Compound, Space group, Case, Functional, Volume change [%]
Cr3S4, R-3, at 2 GPa, DFT-r2SCAN, -2.314
Mo3Si4C7, R3m, at 7.5 GPa, DFT-r2SCAN, -3.074
HfZr3Se6Te2, P3m1, at 1.5 GPa, r²SCAN+D3(BJ), -4.275
scheelite-type calcium molybdenum oxide, "I4_1/a, no. 88", under an applied pressure of 4 GPa, DFT-HSE06, -4.486
Al3La2Zn5, "P-4m2, no. 115", under an applied pressure of 1.5 GPa, DFT-r2SCAN, -1.888
SSeSn4Te2, "Cmmm, no. 65", under an applied pressure of 4 GPa, DFT-r2SCAN, -6.870
C5TaTi4, "I4/m, no. 87", under an applied pressure of 10 GPa, DFT-r2SCAN, -3.302
CuGaOSe, P3m1, at 10 GPa, DFT-r2SCAN, -9.841
Al6SSe5, "P3m1, no. 156", under an applied pressure of 1.5 GPa, HSE06+D3, -5.580
RuS4Sr2, "I4/mmm, no. 139", under an applied pressure of 2 GPa, DFT-r2SCAN, -2.571
As2In5N3, "I4/mmm, no. 139", under an applied pressure of 9 GPa, DFT-r2SCAN, -9.564
Au5Cu3, "I4mm, no. 107", under an applied pressure of 4 GPa, DFT-r2SCAN, -2.404
Al3Ba2In5, "P-4m2, no. 115", under an applied pressure of 0.5 GPa, DFT-r2SCAN, -1.129
AsInPSb, "R3m, no. 160", under an applied pressure of 2 GPa, r²SCAN+rVV10, -6.070
NaH6PO6, P212121, at 2.5 GPa, DFT-r2SCAN, -8.206
CsRbH2Cl4, I422, at 1 GPa, DFT-HSE06, -6.854